We ran DD-RSH-CAM on Ir on Al's site in In3AlAs4 [P-43m] (an ordered alloy) (remark: spin-orbit coupling matters here, and is left out; less sure for a partly filled d or f shell) and found that its transition level ε(0/+) measured from the VBM is 0.64 eV, its transition level ε(0/+) measured down from the CBM is 0.52 eV, its transition level ε(-/0) measured from the VBM is 0.89 eV and its transition level ε(-/0) measured down from the CBM is 0.26 eV.

When the gas-phase proton-transfer reaction NbCl4F + HF → NbCl3F2 + HCl is calculated with PW6B95-D3(BJ)//ωB97X-D3(BJ) (remark: the same calculation in ωB97M-V missed its lab check on transition metals' reaction enthalpies), the Δ_rH(298 K) is -28.1 kJ/mol.